Simulation summary

Crystal & Space group & Case & Theory & Remark & Result \\
\hline
BaGdFe$_{2}$O$_{5}$ & Pmma, no. 51 & - & r2SCAN+U & - & RMS atomic displacement (Ba, a axis, 298 K) 0.085 angstrom; square root of the b-axis mean-square displacement of Ba at 298 K 0.084 angstrom; √⟨u_c²⟩ of Ba at 298 K 0.102 angstrom; RMS atomic displacement (Gd, a axis, 298 K) 0.074 angstrom; square root of the b-axis mean-square displacement of Gd at 298 K 0.069 angstrom; √⟨u_c²⟩ of Gd at 298 K 0.076 angstrom \\
AgCu$_{2}$PSe$_{4}$ & I$\bar{4}$2m, no. 121 & at a temperature of 300 K & DFT (r2SCAN) & - & frequency at which the normalised accumulated lattice thermal conductivity reaches 50% 38 cm⁻¹; frequency at which the normalised accumulated lattice thermal conductivity reaches 90% 102 cm⁻¹ \\
NaPt$_{3}$B & P6/mmm, no. 191 & - & PBEsol + spin-orbit coupling & - & temperature coefficient of resistivity at room temperature 0.37 % per K; 77 K resistivity 1.7 uOhm cm; lowest 8 nm nanowire resistivity among the three axes at room temperature 16 uOhm cm; current-weighted electron mean free path at room temperature 15 nm; Drude scattering time τ at room temperature 20 fs; electronic heat conductivity λ$_{e}$ at room temperature by the Wiedemann–Franz–Lorenz law 80 W/m-K \\
Bi$_{2}$Te$_{2}$Se & P2$_{1}$/m, no. 11 & holes & r2SCAN + spin-orbit coupling & The undoped crystal's own electrons and holes change the coefficient by 10 μV/K or more up to 10¹⁹ per cm³ at 300 K, up to 10²⁰ at 600 K and up to 10²¹ at 900 K, and the second set's often at heavier doping and lower temperature too. Those values, of which some even have their sign reversed, hang on the gap, and on giving electrons and holes the same relaxation time. r2SCAN usually makes a gap too narrow. HSE06 gives these bands a gap of 0.17 eV & peak τ-scaled power factor σS²/τ at room temperature 17 ×10¹⁰ W/(m K² s); peak τ-scaled power factor σS²/τ at 600 K 23 ×10¹⁰ W/(m K² s); peak τ-scaled power factor σS²/τ at 900 K 24 ×10¹⁰ W/(m K² s) \\
SrMgSn(PO4)2 & P-1 & - & DFT (r2SCAN) & - & constant-volume specific heat (Cv, 298 K) 0.530 J/g·K \\
K2Cr3Cl2F6 & P21/c & - & hybrid DFT (HSE06) & - & electronic contribution to the dielectric constant 2.48; refractive index n 1.58; optical anisotropy Δn 0.095; sub-bandgap reflectance 0.050; α$_{el}$ 18.1 Å³ per formula unit \\
Sm2SiO4Se & Pbcm & - & DFT (r2SCAN) & - & rms atomic displacement of samarium per Cartesian direction at 298 K 0.075 angstrom; rms atomic displacement of silicon per Cartesian direction at 298 K 0.061 angstrom; rms atomic displacement of oxygen per Cartesian direction at 298 K 0.076 angstrom; rms atomic displacement of selenium per Cartesian direction at 298 K 0.091 angstrom \\
Gd2MoO6 & I41/acd & - & hybrid DFT (HSE06) & - & electronic contribution to the dielectric constant 4.12; refractive index n 2.03; optical anisotropy Δn 0.002; sub-bandgap reflectance 0.116; α$_{el}$ 14.6 Å³ per formula unit \\
SrSbO$_{2}$Cl & Cmcm, no. 63 & at a temperature of 600 K & DFT (r2SCAN) & - & median phonon group velocity (heat-carrying modes, minimum-κ direction) 1.7 km/s; median lifetime of heat-carrying phonons along the direction of lowest thermal conductivity 6.6 ps \\
Mg$_{3}$ZnO$_{4}$ & Pm$\bar{3}$m, no. 221 & holes & r2SCAN + spin-orbit coupling & - & thermoelectric power at 900 K and a carrier density of 1e+18 cm⁻³ 780 μV K⁻¹; thermoelectric power at 900 K and a carrier density of 1e+19 cm⁻³ 581 μV K⁻¹; thermoelectric power at 900 K and a carrier density of 1e+20 cm⁻³ 383 μV K⁻¹; thermoelectric power at 900 K and a carrier density of 1e+21 cm⁻³ 185 μV K⁻¹ \\
SrPt$_{3}$Al$_{2}$ & P6/mmm, no. 191 & holes & HSE06 + spin-orbit coupling & - & peak τ-scaled power factor σS²/τ at room temperature 1.1 ×10¹⁰ W/(m K² s); peak τ-scaled power factor σS²/τ at 600 K 0.94 ×10¹⁰ W/(m K² s); peak τ-scaled power factor σS²/τ at 900 K 0.031 ×10¹⁰ W/(m K² s) \\
Ta2CrB2 & P4/mbm & - & PBEsol + spin-orbit coupling & - & plasma frequency 2.4 eV; v$_{F}$,rms 0.31 ×10⁶ m/s; N(E$_{F}$) for both spins 0.26 per eV per atom; electron–phonon coupling constant λ 0.15; transport electron-phonon coupling constant 0.17; λ$_{tr}$-weighted median phonon energy 32 meV \\
CaPdF$_{4}$ & I4/mcm, no. 140 & - & DFT (r2SCAN) & - & position of the strongest infrared absorption band 310 cm⁻¹; intensity of the strongest IR band 388 km/mol; total infrared absorption intensity 1502 km/mol; maximum polar LO phonon wavenumber 567 cm⁻¹ \\
Cu$_{3}$NbTe$_{2}$Se$_{2}$ & Cmm2, no. 35 & at a temperature of 300 K & r2SCAN+rVV10 & - & κ$_{ph}$ ∥ a 5.5 W/m-K; lattice thermal conductivity κ$_{l}$ in the b direction 5.4 W/m-K; κ$_{lat}$ (c axis) 5.2 W/m-K \\
CdZnO$_{2}$ & P3m1, no. 156 & at a temperature of 300 K & DFT (r2SCAN) & - & κ$_{L}$ 12 W/m-K; lattice thermal conductivity without isotope scattering 13 W/m-K; lattice thermal conductivity κ$_{L}$ for 100 nm grains 8.0 W/m-K; lattice thermal diffusivity 4.9 mm²/s; C$_{V}$ 2.48 MJ/(m³ K); anharmonic phonon linewidth as a percentage of phonon frequency (weighted by heat capacity) 1.6 \\
Ti2Sn3O10 & Cmm2 & at 600 K & DFT (r2SCAN) & - & median heat-carrier MFP 5.2 nm; median v$_{g}$ of heat-carrying phonons 3.3 km/s; τ$_{median}$ of heat-conducting phonons 1.2 ps \\
TlCd(NO$_{2}$)$_{3}$ & R3, no. 146 & - & DFT (r2SCAN) & - & constant-volume specific heat (Cv, 298 K) 0.433 J/g·K \\
alpha-nickel molybdate & - & - & r2SCAN+U & - & net magnetization 0.33 Bohr magnetons per atom \\
LaAuSn & F$\bar{4}$3m, no. 216 & at a temperature of 300 K & DFT (r2SCAN) & - & frequency ω at which the normalized cumulative κ$_{L}$ of 100 nm grains reaches 50% 43 cm⁻¹; frequency ω at which the normalized cumulative κ$_{L}$ of 100 nm grains reaches 90% 132 cm⁻¹ \\
MgNiSnO$_{4}$ & Imma, no. 74 & at a temperature of 300 K & r2SCAN+U & - & κ$_{L}$ 26 W/m-K; lattice thermal conductivity without isotope scattering 27 W/m-K; lattice thermal conductivity κ$_{L}$ for 100 nm grains 10 W/m-K; lattice thermal diffusivity 9.5 mm²/s; C$_{V}$ 2.73 MJ/(m³ K); anharmonic phonon linewidth as a percentage of phonon frequency (weighted by heat capacity) 0.91 \\
SrGa2Se4 & Cccm & - & r2SCAN+rVV10 & - & average linear thermal expansion coefficient at 1000 K 14.1 10⁻⁶/K \\
Ga$_{7}$AlSb$_{8}$ & F$\bar{4}$3m, no. 216 & at a temperature of 300 K & r2SCAN+rVV10 & - & frequency at which the normalised accumulated lattice thermal conductivity reaches 50% 32 cm⁻¹; frequency at which the normalised accumulated lattice thermal conductivity reaches 90% 69 cm⁻¹ \\
Li2SnTeO6 & Pnn2 & at 300 K & DFT (r2SCAN) & - & frequency at which the normalised accumulated lattice thermal conductivity reaches 50% 57 cm⁻¹; frequency at which the normalised accumulated lattice thermal conductivity reaches 90% 148 cm⁻¹ \\
NaGe$_{3}$P$_{3}$ & Pmc2$_{1}$, no. 26 & - & hybrid DFT (HSE06) & - & electronic contribution to the dielectric constant 8.13; refractive index n 2.85; optical anisotropy Δn 0.576; sub-bandgap reflectance 0.231; α$_{el}$ 26.8 Å³ per formula unit \\
In$_{4}$Se$_{3}$S$_{2}$ & C2/m, no. 12 & - & r2SCAN+rVV10 & - & rms atomic displacement of indium per Cartesian direction at 0 K 0.042 angstrom; rms atomic displacement of selenium per Cartesian direction at 0 K 0.045 angstrom; rms atomic displacement of sulfur per Cartesian direction at 0 K 0.054 angstrom \\
bismuth(III) telluride (Bi$_{2}$Te$_{3}$) & C2/m, no. 12 & - & r2SCAN + spin-orbit coupling & The undoped crystal's own electrons and holes change the coefficient by 10 μV/K or more up to 10¹⁹ per cm³ at 300 K, up to 10²⁰ at 600 K and up to 10²⁰ at 900 K, and the second set's often at heavier doping and lower temperature too. Those values, of which some even have their sign reversed, hang on the gap, and on giving electrons and holes the same relaxation time. r2SCAN usually makes a gap too narrow. HSE06 gives these bands a gap of 0.13 eV & intrinsic carrier concentration n$_{i}$ at room temperature 3.4e+18 cm⁻³; intrinsic carrier concentration n$_{i}$ at T = 600 K 2.2e+19 cm⁻³; intrinsic carrier concentration n$_{i}$ at T = 900 K 6.1e+19 cm⁻³ \\
InF$_{2}$ & C2/c, no. 15 & - & DFT (r2SCAN) & - & average volume per atom 16.5 Å³/atom \\
Na$_{4}$TeO$_{5}$ & P$\bar{1}$, no. 2 & CB electrons & r2SCAN + spin-orbit coupling & - & thermoelectric power at 900 K and a carrier density of 1e+18 cm⁻³ -540 μV K⁻¹; thermoelectric power at 900 K and a carrier density of 1e+19 cm⁻³ -343 μV K⁻¹; thermoelectric power at 900 K and a carrier density of 1e+20 cm⁻³ -161 μV K⁻¹ \\
NaInSe$_{2}$ & R$\bar{3}$m, no. 166 & - & DFT (r2SCAN) & - & maximum polar LO phonon wavenumber 223 cm⁻¹ \\
calcium copper selenite (CaCu(SeO$_{3}$)$_{2}$) & C2/c, no. 15 & at a temperature of 600 K & DFT (r2SCAN) & - & κ$_{ph}$ ∥ a 1.3 W/m-K; lattice thermal conductivity κ$_{l}$ in the b direction 2.5 W/m-K; κ$_{lat}$ (c axis) 1.8 W/m-K \\
MgHgS$_{2}$ & Cm, no. 8 & - & DFT (r2SCAN) & - & mean on-site force constant Φ$_{ii}$ of Mg 105 N/m; mean on-site force constant Φ$_{ii}$ of Hg 71 N/m; mean on-site force constant Φ$_{ii}$ of S 118 N/m \\
Lu$_{4}$Hf$_{3}$O$_{12}$ & P$\bar{1}$, no. 2 & - & DFT (r2SCAN) & - & VBM shift per unit temperature at room temperature excluding lattice expansion 0.47 meV/K; zero-point renormalization of the valence band maximum at fixed lattice parameters 374 meV; phonon-induced shift of the valence band top at room temperature in a fixed cell 459 meV \\